Computed values

HSE06+D3 gives Se₃Zr (No. 11) a calculated lowest direct bandgap of 1.382 eV.
PET-OMat-S (machine-learned potential) predicts that Cu₃Nb₂ (No. 129) has a softest optical mode frequency at q = 0 (negative if unstable) of 49.11 cm⁻¹.
r2SCAN predicts that Ge₃Si (No. 122) has a ρ_calc of 4.634 g/cm3, a mean nearest-neighbour (NN) spacing of 2.415 angstrom, a cell parameter a of 5.607 angstrom, a cell length c of 11.21 angstrom and a mean distance between the silicon site and the 4 closest atoms of 2.402 angstrom.
r2SCAN+SOC gives Sc4RuCo (I422) (at 2 GPa) a density of states within about 0.2 eV of the Fermi energy of 0.917 states/eV per atom.